DFT results

amorphous Ge–P–Te–Se (15 at.% Ge, 10 at.% P, 35 at.% Te and 40 at.% Se); r2SCAN+rVV10 (remark: a learned potential made the glass); mean Born charge of Ge: 2.43 e; mean Born charge of P: 0.99 e; mean Born charge of Se: -1.24 e; mean Born charge of Te: 0.10 e
amorphous SbTeSe (atomic ratio Sb:Te:Se = 50:25:25); r2SCAN+rVV10 (remark: a learned potential made the glass); mean Born charge of Sb: 2.44 e; mean Born charge of Se: -2.67 e; mean Born charge of Te: -2.22 e
amorphous SnZnGeOx (Sn:Zn:Ge = 52:28:20); r2SCAN+rVV10 (remark: a learned potential made the glass); mean Born charge of Ge: 3.60 e; mean Born charge of O: -1.99 e; mean Born charge of Sn: 4.03 e; mean Born charge of Zn: 2.22 e
amorphous SiAlNaBOx (Si:Al:Na:B = 52:20:16:12); r2SCAN+rVV10 (remark: a learned potential made the glass); mean Born charge of Al: 2.59 e; mean Born charge of B: 2.11 e; mean Born charge of Na: 1.10 e; mean Born charge of O: -1.60 e; mean Born charge of Si: 3.10 e
amorphous Si–As–Se (45 at.% Si, 6 at.% As and 49 at.% Se); r2SCAN+rVV10 (remark: a learned potential made the glass); mean Born charge of As: -0.53 e; mean Born charge of Se: -1.30 e; mean Born charge of Si: 1.48 e
amorphous Ge–Sb–Te (6 at.% Ge, 40 at.% Sb and 54 at.% Te); r2SCAN+rVV10 (remark: a learned potential made the glass); mean Born charge of Ge: 2.18 e; mean Born charge of Sb: 2.57 e; mean Born charge of Te: -2.14 e
amorphous TaSiHfOx (Ta:Si:Hf = 52:28:20); r2SCAN+rVV10 (remark: a learned potential made the glass); mean Born charge of Hf: 5.06 e; mean Born charge of O: -2.22 e; mean Born charge of Si: 3.83 e; mean Born charge of Ta: 5.69 e
amorphous LaTiSiOx (La:Ti:Si = 39:37:24); r2SCAN+rVV10 (remark: a learned potential made the glass); mean Born charge of La: 4.23 e; mean Born charge of O: -2.29 e; mean Born charge of Si: 3.40 e; mean Born charge of Ti: 4.49 e
amorphous Hf54Al23Sr23 oxide; r2SCAN+rVV10 (remark: a learned potential made the glass); mean Born charge of Al: 2.78 e; mean Born charge of Hf: 4.61 e; mean Born charge of O: -2.26 e; mean Born charge of Sr: 2.58 e
amorphous ZnInGaSnOx (Zn:In:Ga:Sn = 53:22:16:9); r2SCAN+rVV10 (remark: a learned potential made the glass); mean Born charge of Ga: 2.91 e; mean Born charge of In: 3.24 e; mean Born charge of O: -2.07 e; mean Born charge of Sn: 3.86 e; mean Born charge of Zn: 2.12 e
amorphous Si-Zr-Ca-O-N (cation ratio Si:Zr:Ca = 73:20:7, N/(N+O) = 0.42); r2SCAN+rVV10 (remark: a learned potential made the glass); mean Born charge of Ca: 2.55 e; mean Born charge of N: -2.37 e; mean Born charge of O: -2.03 e; mean Born charge of Si: 3.27 e; mean Born charge of Zr: 4.51 e
amorphous Ti66Hf19Y15 oxide; r2SCAN+rVV10 (remark: a learned potential made the glass); mean Born charge of Hf: 5.26 e; mean Born charge of O: -2.58 e; mean Born charge of Ti: 5.04 e; mean Born charge of Y: 4.17 e